Relaxed structures from a DFT study of As on Si's site at the threading edge (a-type) dislocation in SiC (P63mc)

They can include metastable forms and reference structures, such as a clean host or a free molecule. Learned potentials proposed many of the starting structures, and made any amorphous part.

The defect in the dipole's cell (AsC240Si239, charge -1), relaxed in r2SCAN:
480
Lattice="13.9724 -16.1839 0.0157 16.7774 16.1839 -0.0009 0 0 10.0766" pbc="T T T"
Si 7.484 -5.983 0.006
Si 3.009 -3.276 0.007
Si 8.902 -3.334 0.01
Si 11.85 -3.199 0.008
Si 9.942 -0.523 0.007
Si 12.955 -0.444 0.006
Si 16.013 -0.38 0.01
Si 26.511 -0.406 0.013
Si 23.365 -0.297 0.026
Si 4.053 2.112 0.009
Si 7.647 2.101 0.022
Si 24.184 5.042 0.008
Si 21.185 5.175 0.015
Si 19.653 7.713 0.005
Si 22.727 7.671 0.006
Si 21.202 10.236 0.004
Si 18.174 10.336 0.002
Si 16.814 13.041 0.001
Si 4.806 -0.776 0.077
Si 7.109 -0.804 0.112
Si 19.135 -0.253 0.1
C 14.853 -13.965 1.899
C 10.432 -11.254 1.89
C 13.5 -11.274 1.897
C 16.633 -11.307 1.906
C 8.996 -8.602 1.885
C 12.038 -8.607 1.893
C 15.118 -8.586 1.899
C 18.237 -8.553 1.905
C 21.332 -8.528 1.908
C 7.482 -6.018 1.878
C 10.501 -5.968 1.888
C 13.528 -5.906 1.895
C 16.616 -5.839 1.898
C 19.763 -5.702 1.91
C 22.897 -5.735 1.905
C 5.956 -3.479 1.851
C 8.903 -3.368 1.885
C 3.024 -3.271 1.889
C 11.845 -3.227 1.897
C 14.875 -3.167 1.898
C 24.629 -3.08 1.907
C 18.004 -3.046 1.904
C 21.384 -2.873 1.892
C 7.288 -0.761 1.938
C 4.675 -0.686 1.926
C 1.842 -0.495 1.875
C 10.02 -0.545 1.885
C 12.945 -0.456 1.889
C 15.928 -0.395 1.893
C 26.566 -0.415 1.899
C 29.607 -0.446 1.897
C 23.528 -0.324 1.892
C 18.854 -0.135 1.907
C 4.111 2.098 1.896
C 7.503 2.059 1.904
C 10.768 2.216 1.893
C 13.866 2.3 1.882
C 25.514 2.306 1.88
C 28.527 2.25 1.891
C 16.828 2.407 1.859
C 19.729 2.539 1.859
C 22.61 2.474 1.88
C 5.82 4.822 1.892
C 8.974 4.892 1.9
C 12.098 4.977 1.89
C 15.152 5.039 1.882
C 24.191 5.015 1.884
C 18.163 5.089 1.879
C 21.184 5.115 1.885
C 22.722 7.636 1.881
C 10.467 7.68 1.892
C 13.563 7.698 1.887
C 16.614 7.709 1.884
C 19.653 7.68 1.882
C 21.201 10.207 1.877
C 18.18 10.322 1.884
C 12.06 10.386 1.888
C 15.142 10.372 1.886
C 16.824 13.026 1.887
C 13.774 13.058 1.888
Si 13.219 -14.861 2.526
Si 11.924 -12.163 2.525
Si 15.023 -12.181 2.522
Si 10.5 -9.497 2.525
Si 13.568 -9.493 2.525
Si 16.675 -9.485 2.525
Si 19.791 -9.497 2.524
Si 8.999 -6.868 2.525
Si 5.947 -6.832 2.524
Si 12.029 -6.84 2.525
Si 15.096 -6.781 2.524
Si 18.219 -6.693 2.526
Si 21.326 -6.657 2.529
Si 4.449 -4.259 2.517
Si 7.453 -4.302 2.517
Si 10.418 -4.216 2.523
Si 13.408 -4.119 2.524
Si 16.507 -4.026 2.525
Si 26.143 -4.01 2.534
Si 22.963 -3.893 2.545
Si 19.722 -3.798 2.54
Si 5.973 -1.779 2.512
Si 8.72 -1.623 2.522
Si 3.192 -1.509 2.534
Si 11.557 -1.439 2.521
Si 14.532 -1.376 2.516
Si 24.948 -1.305 2.536
Si 28.022 -1.349 2.531
Si 17.618 -1.249 2.52
Si 5.72 0.971 2.469
Si 9.282 1.179 2.505
Si 2.377 1.254 2.504
Si 12.43 1.32 2.512
Si 15.458 1.386 2.509
Si 23.966 1.443 2.524
Si 26.939 1.353 2.527
Si 18.353 1.526 2.489
Si 4.213 3.918 2.499
Si 7.42 3.9 2.499
Si 10.589 4.022 2.509
Si 13.678 4.089 2.513
Si 25.652 4.068 2.523
Si 16.692 4.156 2.51
Si 19.691 4.249 2.532
Si 22.652 4.193 2.538
Si 8.927 6.732 2.514
Si 24.231 6.747 2.524
Si 12.033 6.781 2.516
Si 15.099 6.807 2.517
Si 18.131 6.825 2.521
Si 21.182 6.827 2.527
Si 19.667 9.403 2.523
Si 10.477 9.505 2.517
Si 13.588 9.482 2.517
Si 16.642 9.463 2.52
Si 15.262 12.142 2.519
Si 18.271 12.071 2.522
Si 17.072 14.802 2.516
Si 21.901 -1.106 2.628
As 21.123 1.391 2.567
C 5.957 -1.867 4.329
C 13.264 -14.866 4.426
C 11.944 -12.171 4.42
C 15.039 -12.186 4.423
C 10.507 -9.506 4.416
C 13.575 -9.5 4.421
C 16.679 -9.489 4.427
C 19.792 -9.514 4.433
C 9.001 -6.88 4.408
C 12.028 -6.852 4.416
C 5.945 -6.839 4.404
C 15.092 -6.788 4.425
C 18.218 -6.704 4.433
C 21.328 -6.678 4.436
C 4.444 -4.285 4.389
C 7.455 -4.332 4.393
C 10.415 -4.243 4.406
C 13.387 -4.134 4.419
C 16.49 -4.032 4.429
C 26.17 -4.017 4.434
C 19.734 -3.809 4.442
C 8.751 -1.701 4.402
C 3.236 -1.531 4.408
C 11.522 -1.467 4.416
C 14.498 -1.397 4.414
C 28.072 -1.36 4.426
C 17.585 -1.271 4.413
C 21.963 -1.252 4.395
C 24.995 -1.307 4.428
C 5.657 1.054 4.415
C 9.254 1.176 4.422
C 2.412 1.258 4.416
C 12.374 1.308 4.418
C 26.977 1.345 4.421
C 15.397 1.375 4.413
C 23.972 1.417 4.409
C 18.29 1.594 4.389
C 21.074 1.624 4.442
C 4.215 3.926 4.41
C 7.41 3.871 4.414
C 10.574 4.009 4.414
C 13.656 4.074 4.413
C 25.664 4.054 4.417
C 16.666 4.16 4.408
C 22.66 4.19 4.412
C 19.655 4.286 4.404
C 8.921 6.714 4.418
C 24.234 6.745 4.41
C 12.03 6.766 4.416
C 15.092 6.803 4.412
C 18.118 6.836 4.405
C 21.179 6.829 4.405
C 19.664 9.396 4.401
C 10.49 9.479 4.421
C 13.597 9.475 4.415
C 16.647 9.462 4.408
C 15.288 12.135 4.411
C 18.289 12.063 4.402
C 17.122 14.787 4.412
C 22.987 -3.96 4.452
Si 14.879 -13.971 5.046
Si 10.439 -11.268 5.045
Si 13.511 -11.283 5.043
Si 16.637 -11.311 5.039
Si 8.997 -8.613 5.045
Si 12.04 -8.618 5.044
Si 15.119 -8.59 5.043
Si 18.238 -8.562 5.043
Si 21.332 -8.539 5.045
Si 7.479 -6.037 5.044
Si 10.496 -5.985 5.044
Si 13.52 -5.914 5.043
Si 16.612 -5.839 5.044
Si 22.914 -5.765 5.05
Si 19.765 -5.711 5.041
Si 5.953 -3.525 5.047
Si 8.895 -3.425 5.049
Si 3.049 -3.286 5.035
Si 11.821 -3.243 5.042
Si 14.851 -3.171 5.041
Si 24.65 -3.078 5.047
Si 17.997 -3.035 5.045
Si 21.445 -2.901 5.049
Si 4.791 -0.703 5.002
Si 12.9 -0.471 5.045
Si 15.903 -0.392 5.04
Si 26.605 -0.427 5.046
Si 23.493 -0.348 5.026
Si 18.865 -0.06 4.999
Si 7.496 2.018 5.038
Si 4.109 2.112 5.021
Si 10.746 2.209 5.037
Si 28.551 2.237 5.047
Si 13.834 2.281 5.04
Si 25.513 2.281 5.047
Si 16.789 2.402 5.048
Si 22.571 2.426 5.037
Si 19.698 2.557 5.037
Si 5.819 4.811 5.029
Si 8.967 4.87 5.026
Si 12.09 4.962 5.033
Si 15.139 5.029 5.037
Si 24.192 5.003 5.045
Si 18.14 5.1 5.041
Si 21.175 5.102 5.038
Si 22.719 7.626 5.043
Si 10.472 7.662 5.032
Si 13.563 7.691 5.036
Si 16.61 7.709 5.038
Si 19.65 7.673 5.04
Si 21.198 10.193 5.041
Si 18.189 10.316 5.037
Si 12.071 10.381 5.036
Si 15.154 10.368 5.037
Si 16.854 13.019 5.036
Si 13.804 13.055 5.034
Si 7.268 -1.024 5.098
Si 9.959 -0.563 5.063
Si 1.917 -0.505 5.057
Si 29.661 -0.456 5.053
C 14.869 -13.966 6.941
C 10.44 -11.25 6.931
C 13.505 -11.27 6.933
C 16.629 -11.304 6.935
C 9.005 -8.585 6.925
C 12.04 -8.598 6.931
C 15.117 -8.583 6.936
C 18.236 -8.568 6.942
C 21.333 -8.541 6.945
C 7.485 -6.004 6.918
C 10.494 -5.95 6.926
C 13.521 -5.897 6.934
C 16.615 -5.841 6.941
C 19.755 -5.73 6.943
C 5.954 -3.502 6.909
C 8.869 -3.353 6.915
C 3.042 -3.283 6.905
C 11.813 -3.219 6.927
C 14.859 -3.162 6.933
C 18.003 -3.061 6.943
C 24.607 -3.064 6.946
C 5.132 -0.786 6.876
C 6.771 -0.81 6.889
C 2.04 -0.51 6.939
C 9.801 -0.549 6.94
C 12.864 -0.464 6.932
C 29.686 -0.451 6.941
C 15.902 -0.407 6.924
C 26.61 -0.42 6.937
C 18.94 -0.299 6.865
C 23.561 -0.337 6.915
C 4.109 2.115 6.925
C 7.582 2.091 6.935
C 10.789 2.231 6.933
C 28.545 2.247 6.935
C 13.867 2.296 6.93
C 25.519 2.299 6.932
C 16.855 2.369 6.929
C 22.626 2.534 6.903
C 19.734 2.578 6.907
C 5.83 4.802 6.931
C 8.992 4.904 6.922
C 12.106 4.986 6.926
C 15.159 5.035 6.925
C 24.205 5.046 6.924
C 18.155 5.116 6.92
C 21.181 5.165 6.908
C 10.47 7.684 6.929
C 13.566 7.705 6.927
C 16.613 7.724 6.922
C 19.648 7.704 6.916
C 22.724 7.663 6.919
C 21.198 10.218 6.915
C 18.184 10.333 6.917
C 12.058 10.397 6.93
C 15.148 10.384 6.925
C 16.851 13.031 6.92
C 13.785 13.065 6.924
C 22.885 -5.735 6.952
C 21.323 -2.868 6.957
Si 4.579 -2.495 7.547
Si 19.513 -2.048 7.55
Si 22.327 0.834 7.55
Si 16.523 -13.107 7.568
Si 13.358 -13.049 7.566
Si 11.989 -10.371 7.564
Si 15.083 -10.386 7.564
Si 18.229 -10.423 7.565
Si 8.961 -10.322 7.567
Si 7.488 -7.72 7.565
Si 10.52 -7.707 7.565
Si 13.567 -7.688 7.564
Si 16.663 -7.662 7.564
Si 19.778 -7.597 7.564
Si 22.878 -7.58 7.571
Si 5.957 -5.187 7.565
Si 8.962 -5.099 7.568
Si 11.967 -5.004 7.563
Si 15.024 -4.959 7.562
Si 18.137 -4.872 7.562
Si 24.491 -4.861 7.567
Si 21.317 -4.758 7.567
Si 7.342 -2.548 7.57
Si 10.245 -2.33 7.564
Si 13.256 -2.254 7.561
Si 16.331 -2.19 7.56
Si 26.258 -2.191 7.567
Si 23.08 -2.077 7.568
Si 3.758 0.341 7.566
Si 8.086 0.338 7.585
Si 0.564 0.445 7.559
Si 11.23 0.453 7.567
Si 14.292 0.515 7.564
Si 25.161 0.532 7.564
Si 28.213 0.477 7.569
Si 17.299 0.598 7.554
Si 20.112 0.888 7.551
Si 5.839 2.932 7.568
Si 9.123 3.096 7.556
Si 12.275 3.194 7.558
Si 27.072 3.168 7.565
Si 15.314 3.258 7.563
Si 24.123 3.313 7.564
Si 18.248 3.383 7.565
Si 21.191 3.467 7.556
Si 7.388 5.783 7.552
Si 10.519 5.866 7.553
Si 13.612 5.919 7.556
Si 22.713 5.947 7.565
Si 16.64 5.971 7.561
Si 19.658 5.985 7.563
Si 21.189 8.504 7.562
Si 12.021 8.599 7.555
Si 15.098 8.612 7.557
Si 18.143 8.588 7.558
Si 19.729 11.155 7.557
Si 13.636 11.287 7.555
Si 16.706 11.261 7.556
Si 18.425 13.9 7.555
Si 15.383 13.959 7.554
C 8.951 -10.315 9.449
C 7.491 -7.703 9.445
C 5.961 -5.155 9.436
C 4.522 -2.481 9.429
C 7.398 -2.506 9.436
C 3.57 0.369 9.434
C 8.28 0.377 9.442
C 11.335 0.477 9.449
C 17.432 0.614 9.434
C 22.04 0.84 9.448
C 20.404 0.872 9.445
C 15.353 3.278 9.442
C 24.095 3.317 9.439
C 18.292 3.386 9.433
C 21.2 3.514 9.424
C 16.655 5.976 9.446
C 19.664 6.004 9.442
C 22.718 5.966 9.443
C 21.195 8.518 9.443
C 15.097 8.619 9.45
C 18.141 8.596 9.446
C 19.716 11.162 9.447
C 18.376 13.912 9.447
C 15.338 13.967 9.449
C 14.441 -15.724 9.459
C 16.496 -13.098 9.471
C 13.324 -13.038 9.461
C 11.977 -10.361 9.457
C 15.073 -10.379 9.465
C 18.229 -10.424 9.472
C 10.521 -7.698 9.453
C 13.568 -7.678 9.461
C 16.665 -7.658 9.466
C 19.776 -7.59 9.472
C 22.877 -7.576 9.474
C 8.978 -5.081 9.451
C 11.981 -4.988 9.458
C 15.039 -4.948 9.461
C 18.146 -4.866 9.466
C 24.48 -4.856 9.469
C 21.315 -4.762 9.475
C 10.294 -2.306 9.454
C 13.303 -2.237 9.458
C 16.377 -2.178 9.463
C 26.215 -2.185 9.468
C 23.035 -2.083 9.472
C 19.567 -2.048 9.481
C 14.378 0.535 9.452
C 28.136 0.489 9.461
C 25.046 0.55 9.458
C 5.843 2.891 9.465
C 9.153 3.113 9.464
C 12.312 3.213 9.455
C 27.041 3.183 9.451
C 7.388 5.784 9.459
C 10.528 5.877 9.457
C 13.624 5.931 9.45
C 12.019 8.607 9.453
C 13.62 11.294 9.451
C 16.69 11.271 9.45
Si 14.819 -13.96 10.085
Si 13.485 -11.263 10.083
Si 16.614 -11.298 10.085
Si 10.419 -11.242 10.082
Si 8.996 -8.579 10.084
Si 12.035 -8.591 10.082
Si 15.114 -8.575 10.082
Si 18.236 -8.56 10.083
Si 21.333 -8.53 10.086
Si 10.503 -5.942 10.083
Si 13.533 -5.884 10.082
Si 16.625 -5.828 10.08
Si 19.755 -5.723 10.087
Si 22.881 -5.723 10.084
Si 5.953 -3.439 10.065
Si 14.896 -3.141 10.083
Si 18.036 -3.037 10.084
Si 24.578 -3.049 10.088
Si 21.316 -2.886 10.076
Si 1.908 -0.498 10.069
Si 29.602 -0.442 10.088
Si 10.845 2.244 10.078
Si 13.928 2.31 10.073
Si 25.469 2.31 10.078
Si 28.495 2.254 10.083
Si 16.921 2.376 10.063
Si 19.813 2.549 10.069
Si 22.565 2.516 10.083
Si 5.83 4.804 10.069
Si 9.007 4.919 10.076
Si 12.126 4.999 10.074
Si 15.182 5.044 10.074
Si 18.184 5.11 10.081
Si 10.474 7.695 10.072
Si 13.57 7.714 10.074
Si 16.619 7.724 10.078
Si 12.046 10.408 10.072
Si 15.136 10.39 10.075
Si 13.75 13.077 10.075

The defect in the dipole's cell (AsC240Si239, charge -1), relaxed in r2SCAN:
480
Lattice="13.9724 -16.1839 0.0157 16.7774 16.1839 -0.0009 0 0 10.0766" pbc="T T T"
Si 3.007 -3.275 0.005
Si 8.901 -3.331 0.009
Si 11.851 -3.197 0.009
Si 14.897 -3.141 0.008
Si 18.035 -3.042 0.012
Si 9.943 -0.522 0.007
Si 12.958 -0.444 0.007
Si 16.016 -0.381 0.012
Si 23.348 -0.289 0.018
Si 4.052 2.111 0.01
Si 7.649 2.101 0.022
Si 10.85 2.243 0.003
Si 9.009 4.916 0.001
Si 21.186 5.182 0.007
Si 16.81 13.043 0
Si 4.803 -0.776 0.076
Si 7.108 -0.802 0.111
Si 19.153 -0.251 0.09
C 5.955 -3.478 1.849
C 19.725 2.579 1.836
C 14.85 -13.965 1.898
C 10.431 -11.252 1.888
C 13.499 -11.274 1.897
C 16.632 -11.309 1.907
C 8.999 -8.597 1.882
C 12.038 -8.605 1.892
C 15.118 -8.587 1.9
C 18.236 -8.559 1.906
C 21.332 -8.534 1.909
C 7.482 -6.013 1.876
C 10.501 -5.963 1.887
C 13.528 -5.904 1.896
C 16.616 -5.842 1.899
C 19.761 -5.714 1.912
C 22.897 -5.747 1.907
C 8.902 -3.364 1.885
C 3.021 -3.27 1.887
C 11.846 -3.224 1.897
C 14.879 -3.165 1.9
C 24.618 -3.078 1.907
C 18.009 -3.05 1.908
C 21.384 -2.914 1.895
C 7.285 -0.758 1.938
C 4.672 -0.687 1.925
C 1.837 -0.495 1.874
C 10.023 -0.543 1.886
C 12.956 -0.455 1.891
C 15.953 -0.392 1.894
C 26.546 -0.413 1.899
C 29.597 -0.445 1.896
C 23.479 -0.308 1.891
C 18.92 -0.133 1.92
C 4.111 2.096 1.895
C 7.507 2.06 1.904
C 10.774 2.216 1.894
C 13.876 2.298 1.885
C 25.5 2.307 1.878
C 28.52 2.251 1.89
C 16.844 2.403 1.866
C 22.598 2.477 1.853
C 5.821 4.819 1.893
C 8.977 4.89 1.901
C 12.102 4.975 1.892
C 15.156 5.037 1.883
C 24.195 5.023 1.876
C 18.153 5.107 1.874
C 21.184 5.127 1.879
C 22.724 7.643 1.877
C 10.469 7.675 1.893
C 13.563 7.698 1.887
C 16.61 7.716 1.882
C 19.651 7.686 1.879
C 21.199 10.211 1.874
C 18.177 10.326 1.883
C 12.056 10.386 1.888
C 15.138 10.375 1.885
C 16.819 13.029 1.886
C 13.767 13.061 1.887
Si 13.214 -14.86 2.525
Si 11.922 -12.162 2.523
Si 15.021 -12.182 2.522
Si 10.5 -9.493 2.523
Si 13.567 -9.493 2.525
Si 16.674 -9.488 2.525
Si 19.791 -9.502 2.525
Si 9 -6.863 2.523
Si 5.947 -6.826 2.522
Si 12.029 -6.837 2.524
Si 15.095 -6.783 2.525
Si 18.216 -6.7 2.527
Si 21.325 -6.666 2.531
Si 4.447 -4.256 2.515
Si 7.452 -4.298 2.515
Si 10.418 -4.212 2.522
Si 13.408 -4.117 2.526
Si 16.505 -4.029 2.528
Si 26.137 -4.007 2.533
Si 22.96 -3.909 2.548
Si 19.72 -3.818 2.542
Si 5.971 -1.778 2.511
Si 8.72 -1.618 2.522
Si 3.188 -1.509 2.532
Si 11.562 -1.437 2.523
Si 14.544 -1.373 2.525
Si 17.629 -1.257 2.532
Si 24.92 -1.302 2.539
Si 28.01 -1.347 2.53
Si 5.724 0.967 2.469
Si 9.287 1.181 2.505
Si 2.375 1.254 2.504
Si 12.438 1.32 2.515
Si 15.472 1.387 2.517
Si 23.938 1.448 2.522
Si 26.929 1.356 2.525
Si 18.391 1.546 2.498
Si 4.213 3.915 2.5
Si 7.422 3.898 2.5
Si 10.593 4.02 2.511
Si 13.683 4.087 2.515
Si 25.651 4.071 2.519
Si 16.697 4.155 2.514
Si 22.657 4.208 2.527
Si 19.678 4.275 2.522
Si 8.928 6.728 2.515
Si 12.035 6.778 2.517
Si 15.1 6.806 2.518
Si 18.127 6.836 2.519
Si 21.182 6.837 2.523
Si 24.233 6.756 2.521
Si 19.665 9.407 2.521
Si 10.477 9.498 2.517
Si 13.586 9.483 2.517
Si 16.639 9.467 2.519
Si 15.257 12.145 2.518
Si 18.267 12.074 2.521
Si 17.065 14.803 2.515
Si 21.874 -1.163 2.63
Si 21.115 1.716 2.615
C 5.953 -1.866 4.327
C 13.264 -14.866 4.425
C 11.946 -12.169 4.419
C 15.039 -12.186 4.423
C 10.509 -9.502 4.414
C 13.575 -9.5 4.421
C 16.678 -9.492 4.428
C 19.792 -9.518 4.434
C 9.003 -6.872 4.406
C 12.026 -6.851 4.416
C 5.944 -6.833 4.402
C 15.088 -6.793 4.426
C 18.215 -6.709 4.434
C 21.325 -6.683 4.438
C 4.442 -4.283 4.387
C 7.453 -4.328 4.391
C 10.412 -4.238 4.406
C 13.381 -4.136 4.42
C 16.477 -4.047 4.431
C 26.167 -4.018 4.434
C 19.724 -3.81 4.444
C 8.745 -1.696 4.402
C 3.232 -1.53 4.407
C 11.515 -1.464 4.417
C 14.479 -1.397 4.418
C 28.071 -1.359 4.424
C 17.495 -1.294 4.422
C 22.04 -1.304 4.374
C 25.003 -1.307 4.425
C 5.66 1.052 4.415
C 9.256 1.178 4.423
C 2.412 1.258 4.415
C 12.378 1.308 4.42
C 26.982 1.348 4.418
C 15.404 1.366 4.417
C 23.985 1.425 4.405
C 18.319 1.574 4.389
C 21.134 1.731 4.362
C 4.216 3.924 4.41
C 7.411 3.87 4.415
C 10.577 4.008 4.415
C 13.66 4.071 4.415
C 16.675 4.145 4.411
C 25.669 4.061 4.414
C 22.682 4.223 4.403
C 19.657 4.289 4.399
C 8.922 6.712 4.419
C 12.032 6.763 4.417
C 15.095 6.798 4.412
C 18.118 6.837 4.403
C 21.18 6.837 4.399
C 24.241 6.761 4.406
C 19.662 9.399 4.399
C 10.489 9.474 4.422
C 13.596 9.473 4.415
C 16.645 9.463 4.407
C 15.285 12.136 4.41
C 18.286 12.065 4.4
C 17.12 14.787 4.411
C 22.987 -3.971 4.455
As 19.084 -0.212 4.911
Si 14.879 -13.971 5.046
Si 10.442 -11.263 5.043
Si 13.512 -11.282 5.043
Si 16.638 -11.313 5.039
Si 9.001 -8.603 5.043
Si 12.041 -8.615 5.043
Si 15.118 -8.593 5.043
Si 18.237 -8.566 5.045
Si 21.331 -8.544 5.047
Si 7.479 -6.032 5.042
Si 10.496 -5.979 5.043
Si 13.517 -5.915 5.044
Si 16.606 -5.848 5.046
Si 19.76 -5.717 5.044
Si 5.951 -3.523 5.046
Si 8.892 -3.42 5.048
Si 3.046 -3.285 5.034
Si 11.817 -3.24 5.042
Si 14.842 -3.171 5.043
Si 24.647 -3.079 5.047
Si 4.787 -0.703 5.001
Si 12.894 -0.472 5.047
Si 15.896 -0.409 5.045
Si 26.609 -0.424 5.045
Si 23.515 -0.338 5.021
Si 7.5 2.018 5.038
Si 4.109 2.11 5.021
Si 10.75 2.208 5.039
Si 28.553 2.24 5.045
Si 13.843 2.277 5.042
Si 25.522 2.287 5.044
Si 22.603 2.465 5.024
Si 19.72 2.552 5.032
Si 5.82 4.808 5.03
Si 8.969 4.867 5.027
Si 12.094 4.959 5.034
Si 15.147 5.02 5.038
Si 24.205 5.024 5.042
Si 18.142 5.099 5.039
Si 21.18 5.109 5.03
Si 22.72 7.632 5.039
Si 10.473 7.658 5.034
Si 13.565 7.687 5.036
Si 16.61 7.709 5.037
Si 19.649 7.676 5.037
Si 21.196 10.196 5.039
Si 18.186 10.318 5.036
Si 12.07 10.378 5.036
Si 15.152 10.368 5.037
Si 16.851 13.02 5.035
Si 13.801 13.056 5.033
Si 22.913 -5.774 5.053
Si 17.968 -3.044 5.05
Si 21.442 -2.92 5.058
Si 7.261 -1.016 5.096
Si 9.955 -0.561 5.064
Si 1.914 -0.505 5.056
Si 29.66 -0.455 5.052
Si 16.81 2.375 5.052
C 14.868 -13.966 6.94
C 13.506 -11.27 6.933
C 16.629 -11.306 6.935
C 10.441 -11.247 6.929
C 9.007 -8.579 6.923
C 12.04 -8.597 6.93
C 15.116 -8.585 6.937
C 18.235 -8.572 6.944
C 21.333 -8.545 6.946
C 7.484 -6 6.916
C 10.494 -5.946 6.925
C 13.52 -5.898 6.934
C 16.612 -5.847 6.943
C 19.752 -5.734 6.945
C 5.951 -3.5 6.907
C 3.039 -3.282 6.904
C 8.867 -3.349 6.914
C 11.811 -3.218 6.927
C 14.855 -3.164 6.935
C 17.995 -3.068 6.948
C 24.603 -3.063 6.947
C 5.128 -0.785 6.875
C 6.768 -0.808 6.889
C 2.037 -0.509 6.938
C 9.799 -0.547 6.941
C 12.86 -0.464 6.934
C 29.682 -0.45 6.94
C 15.891 -0.411 6.932
C 26.607 -0.418 6.936
C 18.895 -0.308 6.931
C 23.56 -0.334 6.909
C 4.108 2.115 6.925
C 7.583 2.091 6.936
C 10.791 2.23 6.935
C 28.545 2.248 6.934
C 13.869 2.293 6.933
C 25.522 2.302 6.929
C 16.86 2.356 6.934
C 22.632 2.544 6.891
C 19.738 2.577 6.9
C 5.83 4.8 6.931
C 8.993 4.902 6.923
C 12.108 4.984 6.927
C 15.162 5.03 6.925
C 18.155 5.115 6.917
C 24.21 5.055 6.92
C 21.182 5.17 6.899
C 10.47 7.682 6.93
C 13.567 7.703 6.927
C 16.612 7.724 6.921
C 19.647 7.706 6.913
C 22.725 7.668 6.915
C 21.196 10.22 6.912
C 18.182 10.335 6.916
C 12.055 10.396 6.93
C 15.146 10.384 6.924
C 16.847 13.032 6.919
C 13.781 13.066 6.924
C 22.883 -5.739 6.954
C 21.315 -2.869 6.962
Si 4.577 -2.494 7.545
Si 22.322 0.842 7.53
Si 20.1 0.886 7.549
Si 21.192 3.471 7.545
Si 16.523 -13.109 7.568
Si 13.357 -13.048 7.566
Si 11.99 -10.369 7.564
Si 15.083 -10.388 7.564
Si 18.229 -10.426 7.566
Si 8.964 -10.316 7.564
Si 7.489 -7.716 7.562
Si 10.522 -7.703 7.564
Si 13.567 -7.688 7.564
Si 16.662 -7.665 7.565
Si 19.777 -7.602 7.566
Si 22.878 -7.584 7.572
Si 5.955 -5.185 7.563
Si 8.961 -5.096 7.567
Si 11.967 -5.002 7.563
Si 15.022 -4.961 7.563
Si 18.133 -4.877 7.564
Si 24.489 -4.862 7.568
Si 21.313 -4.763 7.569
Si 7.339 -2.545 7.569
Si 10.244 -2.328 7.564
Si 13.254 -2.253 7.562
Si 16.325 -2.19 7.564
Si 26.255 -2.19 7.566
Si 23.075 -2.075 7.566
Si 19.497 -2.049 7.568
Si 3.756 0.341 7.566
Si 8.085 0.338 7.586
Si 0.561 0.446 7.559
Si 11.23 0.453 7.569
Si 14.291 0.512 7.566
Si 25.158 0.536 7.563
Si 28.21 0.479 7.569
Si 17.299 0.58 7.565
Si 5.84 2.93 7.568
Si 9.125 3.094 7.557
Si 12.279 3.192 7.56
Si 27.073 3.171 7.564
Si 15.321 3.25 7.564
Si 24.127 3.32 7.557
Si 18.249 3.379 7.559
Si 7.389 5.779 7.553
Si 10.522 5.863 7.554
Si 13.615 5.915 7.557
Si 16.641 5.97 7.559
Si 19.658 5.986 7.558
Si 22.714 5.951 7.56
Si 21.188 8.506 7.558
Si 12.021 8.597 7.555
Si 15.098 8.612 7.557
Si 18.142 8.589 7.556
Si 19.727 11.156 7.556
Si 13.634 11.287 7.554
Si 16.703 11.262 7.555
Si 18.422 13.901 7.554
Si 15.38 13.96 7.553
C 8.954 -10.309 9.446
C 7.492 -7.698 9.442
C 5.96 -5.153 9.434
C 8.978 -5.077 9.449
C 4.52 -2.48 9.428
C 7.396 -2.503 9.435
C 3.567 0.369 9.434
C 8.28 0.377 9.442
C 22.04 0.85 9.427
C 20.406 0.884 9.437
C 27.039 3.186 9.45
C 15.359 3.275 9.445
C 24.098 3.324 9.43
C 18.291 3.389 9.424
C 21.202 3.523 9.412
C 16.653 5.979 9.443
C 19.663 6.008 9.437
C 22.72 5.972 9.437
C 21.194 8.521 9.44
C 15.095 8.62 9.449
C 18.139 8.599 9.444
C 19.714 11.164 9.445
C 16.687 11.272 9.449
C 18.373 13.913 9.446
C 15.334 13.968 9.448
C 14.437 -15.724 9.458
C 16.494 -13.099 9.471
C 13.322 -13.037 9.461
C 11.978 -10.359 9.456
C 15.073 -10.38 9.466
C 18.229 -10.427 9.473
C 10.523 -7.694 9.452
C 13.569 -7.678 9.461
C 16.665 -7.661 9.467
C 19.776 -7.595 9.474
C 22.877 -7.581 9.475
C 11.982 -4.986 9.458
C 15.04 -4.948 9.463
C 18.146 -4.87 9.469
C 24.476 -4.856 9.47
C 21.313 -4.77 9.476
C 10.294 -2.304 9.454
C 13.304 -2.237 9.459
C 16.379 -2.18 9.467
C 26.21 -2.184 9.467
C 19.57 -2.055 9.494
C 23.027 -2.082 9.473
C 11.337 0.477 9.45
C 14.38 0.533 9.455
C 28.13 0.49 9.46
C 17.434 0.612 9.452
C 25.038 0.552 9.457
C 5.843 2.889 9.466
C 9.156 3.111 9.465
C 12.316 3.211 9.457
C 7.389 5.78 9.46
C 10.531 5.874 9.459
C 13.627 5.93 9.451
C 12.019 8.606 9.454
C 13.617 11.295 9.451
Si 14.817 -13.961 10.085
Si 13.485 -11.263 10.083
Si 16.614 -11.3 10.086
Si 10.42 -11.239 10.081
Si 8.998 -8.574 10.081
Si 12.036 -8.589 10.082
Si 15.114 -8.576 10.083
Si 18.235 -8.565 10.084
Si 21.333 -8.535 10.087
Si 7.484 -5.979 10.081
Si 10.503 -5.938 10.082
Si 13.533 -5.883 10.082
Si 16.624 -5.831 10.081
Si 19.753 -5.73 10.088
Si 22.881 -5.73 10.085
Si 5.952 -3.437 10.064
Si 24.572 -3.048 10.087
Si 21.314 -2.899 10.079
Si 1.905 -0.497 10.068
Si 26.502 -0.404 10.088
Si 29.597 -0.441 10.087
Si 13.934 2.308 10.076
Si 25.464 2.314 10.076
Si 28.492 2.256 10.082
Si 16.929 2.375 10.069
Si 22.566 2.525 10.065
Si 19.814 2.563 10.061
Si 5.831 4.8 10.07
Si 12.13 4.996 10.076
Si 15.185 5.042 10.075
Si 24.187 5.048 10.077
Si 18.182 5.113 10.075
Si 10.475 7.692 10.073
Si 13.57 7.713 10.074
Si 16.618 7.726 10.076
Si 19.652 7.716 10.079
Si 22.727 7.676 10.079
Si 21.2 10.239 10.078
Si 18.171 10.338 10.077
Si 12.044 10.407 10.072
Si 15.134 10.391 10.074
Si 13.745 13.078 10.074
